Simulation summary

Formula & Space group & Case & Functional & Remark & Result \\
\hline
the aqueous cleavage of the Si-N bond of Si(NH2)2(OH)-NH2 (a cluster model of silicon nitride) by F⁻ & - & 3 further explicit waters, etchant at 1 mol/L, associative path & DLPNO-CCSD(T)/CBS//B3LYP-D4 plus ωB97M-V/SMD solvation & this method missed its lab check; ωB97M-V's Si-N barriers are far below those from measured etch rates & Gibbs energy barrier at 25 °C (largest rise from the reactants or any minimum reached first) 65.6 kJ/mol; log10 of the Eyring rate per bond in s⁻¹ (25 °C, 1 mol/L of etchant) 1.3 \\
nitrided SiO$_2$/Si(001) & - & regular Si-Si bond with added 2 H (charge 0; 1.3 Å into the Si from the interface; nearest its centre are Si at 1.2 Å, H at 1.3 Å and O at 2.0 Å) in a stack & PBEsol on HSE06 geometries & atoms' shifts narrowly missed their lab check; one small model of the interface & initial-state Si 2p binding-energy shift caused by the defect (one atom 4.8 Å from the defect's centre) -0.05 eV; initial-state Si 2p binding-energy shift caused by the defect (one atom 5.0 Å from the defect's centre) -0.01 eV; initial-state Si 2p binding-energy shift caused by the defect (one atom 5.1 Å from the defect's centre, the lower in value of 2 sorts there) -0.11 eV; initial-state Si 2p binding-energy shift caused by the defect (mean over 2 atoms 5.1 Å from the defect's centre, the higher in value of 2 sorts there) -0.04 eV; initial-state O 1s binding-energy shift caused by the defect (one atom 5.5 Å from the defect's centre) -0.01 eV \\
Si & Fd-3m & ordered alloy with Be on 1 of 16 Si sites, neutral Si15Be cell of symmetry F-43m, in tension along [111], other stresses relaxed & RPBE & - & true tensile stress (at 15% tensile strain) 16.9 GPa; true tensile stress (at 17.5% tensile strain) 18.3 GPa; true tensile stress (at 20% tensile strain) 18.9 GPa; true tensile stress (at 22.5% tensile strain) 18.7 GPa; true tensile stress (at 25% tensile strain) 16.5 GPa \\
clean Co(0001) surface & - & Si atom (bonded to 2 N and 2 C) of intact adsorbed SiMe2(NMe2)2, surface coverage 1.19 nm⁻² & r²SCAN+rVV10 & - & bond length Si-N 1.79 Å; shortest bond length Si-C 1.85 Å; longest bond length Si-C 1.88 Å; height above the adsorbate-free surface's top heavy atom 3.3 Å \\
methylated amorphous SiO2 (a model of SiOCH), with 2.8 Si-CH3 and 1.4 OH per nm², carrying the product of O-H* + MoOF4 → O-MoOF3* + HF & - & H2 adsorbed, 1.45 nm² cell, gas at 10 Pa & transition-state theory on rev-vdW-DF2//r²SCAN+rVV10 & not checked against measurements; one patch of a glass that a learned potential made; the reference surface relaxed to a lower form; the slab may have a lower form & log10 of the equilibrium fractional coverage by the intact molecule, ignoring reactions (250 °C) -8.5 \\
freestanding (001)-oriented HfO$_2$ thin film 6 cation layers thick, cut from the ferroelectric orthorhombic Pca2_1 phase & - & [001] polar axis, 1×2 in-plane cell, 3 F⁻ per 52 Å² cell added to the positive side, each paired with one F replacing O on the negative side & HSE06 on r²SCAN+rVV10 geometries & this method missed its lab check; it may have no barrier to the lower form; only metastable; the k-mesh can miss a band edge & ionisation energy (from the bulk band edge, polarization's positive face) 8.53 eV; ionisation energy (from the bulk band edge, polarization's negative face) 9.11 eV \\
bare Ru(0001) & - & tetrakis(dimethylamido)hafnium adsorbed on a full inhibitor layer of methoxytrimethylsilane (bound by SiMe3(OMe) → SiC4H11O* + ½ H2; 2.5 per nm²), 1.57 nm² cell, gas at 10 Pa & transition-state theory on r²SCAN+rVV10 & not checked against measurements; with estimated vibrations & log10 of the equilibrium fractional coverage by the intact molecule, ignoring reactions (250 °C) -9.0 \\
CoSi2 & Fm-3m & Mg on Si's site & r2SCAN & not checked against measurements & solution energy (against bulk Mg and bulk Si) 1.61 eV \\
4H-silicon carbide & - & (Ti$_{Si}$–V$_{C}$) defect complex, 4H polytype, charge +1, spin 1/2, on the hexagonal site of C and the quasi-cubic site of Si, about Cs symmetry, nucleus: Ti with 3 C at 2.00 to 2.13 Å, part of the defect and with the most spin & HSE06 & - & net spin on the atom (in its Voronoi cell) 0.447 electrons; net s spin on the atom (in its PAW sphere) 0.006 electrons; net p spin on the atom (in its PAW sphere) 0.012 electrons; net d spin on the atom (in its PAW sphere) 0.350 electrons \\
clean Ni(100) surface after uptake of 16.7 S atoms/nm² & - & periodic surface cell, 0.96 nm² in area & RPBE//r²SCAN+rVV10 & a rebuilt layer, which a real surface needn't reach; its electronic state is in doubt; r2SCAN+rVV10 missed its lab check on level shifts & work function 5.00 eV; change in work function from the unmodified surface 0.22 eV \\
amorphous In-Ga-Zn oxide (In:Ga:Zn = 4:1:1) & - & hydroxyl's O at interstitial H (charge +1) & LAK ΔSCF on r²SCAN geometries & a learned potential made the glass; some sites aren't minima in HSE06; some sites include a lasting rearrangement of the glass & scatter (1σ) of the core-level O 1s binding-energy shift (over 16 sites) 0.42 eV \\
CH$_3$C(CH$_2$)C(CH$_2$)CH$_2$ adsorbed on CsCl-type RuSi(110) with Ru/Si termination & - & - & rev-vdW-DF2 & this method missed its lab check & formation energy (against CH4(g) and H2(g)) 5.12 eV \\
an O dangling bond (backed by one Hf) near the interface of amorphous HfO2 on monolayer WS2 & - & 1.4 Å into the amorphous HfO2 from interface 1, total charge 0, reaction: O-H + H′2 → O-H′ + HH′ & HSE06+D3(BJ) + transition-state theory with a kT/h prefactor & one path at one site in one model; not checked against measurements & log10 of the zero-point-corrected forward rate per second (at 125 °C) -8.1; log10 of the zero-point-corrected forward rate per second (at 400 °C) 0.7; log10 of the zero-point-corrected reverse rate per second (at 125 °C) -7.3; log10 of the zero-point-corrected reverse rate per second (at 400 °C) 1.2 \\
IGZO & P2/m & Cr$_{Ga}$, ordered Ga/Zn rows, net charge +2, S = 1/2 spin state, roughly Cs-symmetric & PBEsol on HSE06 geometries & - & net spin on all the Cr atoms 0.91 electrons; net spin on all the Ga atoms 0.00 electrons; net spin on all the In atoms 0.01 electrons; net spin on all the O atoms 0.07 electrons; net spin on all the Zn atoms 0.01 electrons \\
Ge(100)-(2×1)-H phase with all dimers doubly occupied as H–Ge–Ge–H & - & band of the bend of GeH bonded to three Ge (2 modes per cell) at the reacting site before the step Ge-H* + SiMe3(NMe2) → Ge-SiMe3* + HNMe2, computational cell 1.3 nm² in area & r²SCAN+rVV10 & - & harmonic wavenumber (intensity-weighted mean) 555 cm-1; harmonic wavenumber with D in place of H 396 cm-1 \\
AlMe2Cl adsorbed on fluorinated wurtzite ZnO(10-10), with 11.9 F per nm² & - & coverage 0.75 per nm², reacted: split into AlC2H6 (on F, O and Zn) and Cl (on Zn), 1 Al-Cl bond opened & HSE06-D3//r²SCAN+rVV10 & not checked against measurements; counts from the monomer, though the vapour can be largely dimers; the surface is metastable, as it has a lower form; other products may be lower & reactive adsorption energy from the gas (negative if exothermic) -2.14 eV \\
HfSiO$_4$ in the amorphous state & - & reaction Si-O + H2 → Si-H + H-O of one molecule with one Si-O bond, attack at the Si of one SiO4 unit, 1.61 Å bond taken as typical, leaving O shared by 2 Si with a bridging angle of 136° & PBE0-D3(BJ) on r²SCAN+rVV10 geometries & a learned potential made the glass; the highest of 2 saddles; the attacked bond doesn't fully break; a higher saddle may lie on the way & theoretical gap of the cell at Γ (at the transition state) 6.39 eV \\
gas-phase dissociative ionization e⁻ + MoCl(PMe3)2 → Mo(PMe3)2⁺ + Cl + 2 e⁻ & - & - & PBE0-D3(BJ)//ωB97X-D3(BJ) & not checked against measurements & thermochemical threshold energy at 0 K 8.82 eV \\
hydrogenated amorphous silicon carbide (SiC:H) with 42% H (modelled as Si40C44H60) & - & one Ne atom, at one cell's lowest site, centred 2.41 Å from the nearest atom of the undisturbed glass, closest contact Ne to H 2.45 Å & rev-vdW-DF2 on r²SCAN+rVV10 geometries & not checked against measurements; the glass is a bond-switching model & solution energy (from the free gas, negative if bound) -0.08 eV \\
gamma-phase Ni$_2$Zn$_{11}$ & - & - & rev-vdW-DF2 & not checked against measurements & energy of formation -0.1 eV per atom \\
electron-induced heterolytic cleavage (CF$_3$)$_2$C=CH$_2$ → (CF$_3$)$_2$CCH⁺ + H⁻ in the gas phase & - & parent molecule: hexafluoroisobutene & CCSD(T)//ωB97X-D3(BJ) & not checked against measurements & thermochemical threshold energy at 0 K 13.89 eV \\
diamond (carbon) & - & As$_{C}$, defects of charge +1, ignoring scattering from mobile carriers & r²SCAN + T-matrix and Boltzmann transport & this method missed its lab check on dopants that give free carriers & threshold defect concentration (lowering the lattice thermal conductivity at 300 K by 10%) 1.4e+18 cm⁻³; threshold defect concentration (lowering the lattice thermal conductivity at 300 K by 50%) 2.2e+19 cm⁻³ \\
Au3Cd & Pm-3m & - & RPBE & not checked against measurements & squared Drude plasma energy 69.6 eV² \\
wurtzite aluminum nitride & P6$_3$mc & (Be$_{Al}$–V$_{Al}$) defect complex, total magnetization (μB): 0 for q = -2, 1 for q = -3 & DD-r²SCAN & the spin is unsure; may be a broken-symmetry spin state; the pair isn't bound at some charges; such values missed their lab check & vertical emission energy if radiative (electron capture at charge -2) 2.38 eV; vertical photoionization energy (electron release from charge -3) 4.08 eV; vertical emission energy if radiative (hole capture at charge -3) 2.57 eV; vertical photoionization energy (hole release from charge -2) 4.27 eV \\
the gas-phase dissociation TiMeCl → TiCl + CH3 & - & - & PBE0-D3(BJ)//ωB97X-D3(BJ) & not checked against measurements & bond dissociation energy at 0 K 2.65 eV \\
O_i in a-Ga-Zn-O (Ga:Zn = 1:1) & - & at a site where it rests at charge 0 as a peroxide ion, with O bonded to Ga at 1.94 Å, Zn at 2.05 Å, Zn at 2.06 Å, and O bonded to Zn at 1.95 Å, Zn at 2.33 Å, Zn at 2.41 Å, Fermi level at the conduction band minimum, against ½O2 & r2SCAN & a learned potential made the glass; not checked against measurements, and a related check on crystals missed; a single hole may be bound too weakly; one site in one model & formation energy (charge -1) -0.16 eV \\
dissociative electron ionisation of isolated CoI(CO)$_3$ (products: CoI(CO)$_2$, CO⁺, 2 e⁻) & - & - & B2GP-PLYP-D3(BJ)//ωB97X-D3(BJ) & not checked against measurements; a ground state's spin is unsure & thermochemical threshold energy at 0 K 15.13 eV \\
LiF (100) surface & - & reaction Li* + F* + CH4(g) → Li(CH3)* + HF(g) at a top Li atom (originally bonded to 5 F), periodic surface cell, 1.18 nm² in area & rev-vdW-DF2//r²SCAN+rVV10 & not checked against measurements & reaction energy of the ligand's uptake 3.58 eV \\
ditungsten carbide & P-31m & vacancy-mediated migration of Al, occupying the W lattice site, associated with a missing W atom & r2SCAN & not checked against measurements & solute-vacancy binding energy (positive if they attract) 0.07 eV \\
amorphous Ga-Zn oxide (Ga:Zn = 2:1) & - & Ga atom (neighbours O at 1.89, 1.92, 1.94 and 2.03 Å; nearest metal Ga at 2.96 Å; 1.88 Å from the defect) with the most spin in its sphere at an O vacancy (charge +1; the missing O was bonded to 3 Ga; nearest metals Ga at 1.6 Å, Ga at 1.8 Å, Ga at 1.9 Å, Ga at 3.3 Å and Zn at 3.5 Å) & r2SCAN & a learned potential made the glass; it may ionize in a larger cell; this form is never the stable one in HSE06 & net s spin on the atom (in its PAW sphere) 0.070 electrons; net p spin on the atom (in its PAW sphere) 0.059 electrons; net d spin on the atom (in its PAW sphere) 0.015 electrons \\
surface decomposition of SiHCl$_2$* to SiHCl* + Cl* on the Si termination of TiSi$_2$(111) in the C54 phase & - & - & harmonic transition-state theory on optB88-vdW//rev-vdW-DF2 & the same calculation in rev-vdW-DF2 missed its lab check on barriers & log10 of the forward rate constant in s⁻¹ (200 °C) 10.6; log10 of the forward rate constant in s⁻¹ (300 °C) 11.0; log10 of the forward rate constant in s⁻¹ (400 °C) 11.2; log10 of the backward rate constant in s⁻¹ (300 °C, per site at unit coverages) 10.9 \\
gas-phase reaction GaH2Cl → GaHCl + H & - & - & ωB97M(2)//PBE0-D3(BJ) & not checked against measurements & bond dissociation enthalpy at 298 K 330.1 kJ/mol \\